At the ωB97X-D3(BJ) level, the gas-phase reaction CrO2Cl2 + N2H4 → CrO2(NH2NH)Cl + HCl shows a Cr-Cl distance (reacting bond in the first reactant) of 2.11 Å, a Cr-Cl Mayer bond order (reacting bond in the first reactant) of 1.05, a Hirshfeld charge on the Cr in the first reactant of 0.70 e, a H-N distance (reacting bond in the second reactant) of 1.02 Å and a H-N Mayer bond order (reacting bond in the second reactant) of 0.99.